Calculated properties

transition-state theory on HSE06-D3(BJ)//r2SCAN+rVV10 predicts that the ligand transfer F* + AlCl(CH3)2 → Cl* + AlF(CH3)2, which hands Cl to a top Al atom (originally bonded to 2 O and 2 F) on am-Al2O3 with 7.2 F per nm² of surface (1.11 nm² surface cell) (remark: r2SCAN+rVV10 missed its lab check on barriers; a higher saddle may lie on the way; one patch of a glass that a learned potential made; the products lie above the transition state; the surface is metastable, as it has a lower form) has a log10 of the rate constant of crossing the barrier in s⁻¹ (from the adsorbed state, 150 °C) of 2.8, a log10 of the rate constant of crossing the barrier in s⁻¹ (from the adsorbed state, 250 °C) of 4.7 and a log10 of the rate constant of crossing the barrier in s⁻¹ (from the adsorbed state, 350 °C) of 6.0.
LAK on r2SCAN geometries gives a Zn atom (neighbours O at 1.93, 1.93, 1.98 and 2.01 Å; nearest metal Zn at 2.84 Å; 4.86 Å from the defect) at an O vacancy (charge +1; the missing O was bonded to 1 In and 2 Zn; nearest metals In at 1.4 Å, Zn at 2.5 Å, Zn at 2.8 Å, In at 3.0 Å and Zn at 3.2 Å) in amorphous In-Ga-Zn oxide (In:Ga:Zn = 2:1:3) (remark: not checked against measurements; a learned potential made the glass; the isotropic part lacks core polarization; this form is never the stable one in HSE06) an isotropic ⁶⁷Zn hyperfine coupling of 17.5 MHz, a principal ⁶⁷Zn hyperfine value (smallest in size) of 16.0 MHz, a principal ⁶⁷Zn hyperfine value (middle in size) of 16.2 MHz and a principal ⁶⁷Zn hyperfine value (largest in size) of 20.5 MHz.
r2SCAN+rVV10 predicts that polar o-HfO2 with 6.25% of the cations replaced by Sc and 1.56% of the O sites left vacant as compensation ((001) thin film under -2% epitaxial strain, equal biaxial, one Hf30Sc2O63 SQS supercell, single-domain, Cartesian 1 along the longest lattice vector of the polar cell, 3 along +P with fluorite as the zero of polarization) (remark: not checked against measurements) has an elastic constant C44 of 95 GPa, an elastic constant C55 of 102 GPa and an elastic constant C66 of 145 GPa.
r²SCAN predicts that O at an interstitial site in a-InGaZnO4 (site relaxing to an O–O peroxide dimer in the 0 charge state, with neighbors Ga at 1.88 Å and Zn at 2.07 Å on one end, two Zn at 2.00 and 2.22 Å on the other) (remark: a learned potential made the glass; not checked against measurements, and a related check on crystals missed; a single hole may be bound too weakly; one site in one model; includes a lasting rearrangement of the glass) has a transition level below conduction band (-1/-2) of 1.07 eV and a transition level above valence band (-1/-2) of 0.37 eV.
r²SCAN predicts that O(i) in TaC (tantalum carbide) (space group Fm-3m) (ground-state configuration, O adjacent to 1 C, O2 gas as the O reservoir) (remark: not checked against measurements) has a solution energy (without zero-point energy) of 1.99 eV and a solution energy (with zero-point energy) of 2.06 eV.
rev-vdW-DF2 gives the bond scission of adsorbed Al(CH3O)Cl2 that gives AlCl2* and CH3O* on the Al-terminated (110) surface of Al3Ta a Al-O distance in the transition state (breaking bond) of 2.66 Å, a magnitude of the transition state's imaginary frequency (rigid slab) of 172 cm-1, a net Bader charge on the adsorbate in the transition state of -1.30 e and a zero-point correction to the forward barrier of -0.03 eV.
PBEsol on HSE06 geometries predicts that Al on Si's site next to a vacancy of C in 4H-SiC (space group P63mc) (4H polytype, charge 0, spin 1/2, on the hexagonal site of C and the quasi-cubic site of Si, about Cs symmetry, nucleus: C with 4 Si at 1.87 to 1.89 Å, 1.87 Å from the atom with the most spin) has an isotropic ¹³C hyperfine coupling a of 12.7 MHz, an axial ¹³C hyperfine coupling b (A∥ = a + 2b) of 4.57 MHz and a net spin on the atom (in its Voronoi cell) of 0.049 electrons.
PBE0-D3(BJ)//ωB97X-D3(BJ) predicts that dissociative electron capture by gaseous SnCl(OH) to give Sn(OH)⁻ and atomic chlorine (remark: not checked against measurements) has a thermochemical threshold energy at 0 K of 3.24 eV.
HSE06 on r2SCAN geometries gives an In atom (with a share of the trapped electrons; neighbours O at 2.14, 2.18, 2.39 and 2.49 Å; nearest metal In at 3.20 Å; 1.79 Å from the defect) at an O vacancy (charge 0; the missing O was bonded to 3 In; nearest metals In at 1.8 Å, In at 1.8 Å, In at 3.0 Å, In at 3.2 Å and In at 3.5 Å) in non-crystalline In–Ga–Zn oxide with [In]:[Ga]:[Zn] = 10:1:1 (remark: such values missed their lab check, which had only other elements; a learned potential made the glass; the sign means little, as η is near 1) a quadrupole coupling C_Q of ¹¹⁵In of -254 MHz and a field-gradient asymmetry η of 0.96.
r2SCAN + Boltzmann transport with a constant mean free path gives the La-Au-Bi compound LaAuBi2 (space group P4/nmm) (r2SCAN-relaxed structure) (remark: not checked against measurements; without dispersion, so weakly bound layers or chains may lie too far apart) a transverse orbital magnetoresistance Δρ/ρ (averaged over three axes, with field times mean free path at 100 T nm) of 3.3 %, a transverse orbital magnetoresistance Δρ/ρ (averaged over three axes, with field times mean free path at 1000 T nm) of 83 %, a longitudinal orbital magnetoresistance Δρ/ρ (averaged over three axes, with field times mean free path at 100 T nm) of 1.5 % and a longitudinal orbital magnetoresistance Δρ/ρ (averaged over three axes, with field times mean free path at 1000 T nm) of 23 %.
r2SCAN+rVV10 predicts that the reaction O-[C4H12NSi]* + MoCl5 → O-MoCl4* + [C4H12NSi]Cl at a full inhibitor layer of bis(dimethylamino)dimethylsilane (bound by SiMe2(NMe2)2 + H* → SiC4H12N* + C2H7N; 1.9 per nm²) on disordered RuO2 layer on Ru(0001), with 3.8 OH per nm² (a model of ruthenium's native oxide) (1.57 nm² supercell) (remark: not checked against measurements; a structure isn't fully relaxed; from a constrained structure, not a true saddle; its electronic state is in doubt; one patch of a glass that a learned potential made; the true top may be higher) has a transition-state energy (relative to the separated reactants) of 1.46 eV.
TASK predicts that an O vacancy near the interface of amorphous Al2O3 on amorphous InGaZn4O7 (0.4 Å into the amorphous Al2O3 from interface 2, at a site bonded to 2 Al + 1 In) (remark: one site in one model; shallow levels aren't counted; a nearby site is lower; a lower state of another sort isn't counted; includes a wider rearrangement of the stack; a lower structure may be missing) has a stable charge with the Fermi level at the VBM of amorphous InGaZn4O7 of 2 e and a stable charge with the Fermi level at the CBM of amorphous InGaZn4O7 of 0.00 e.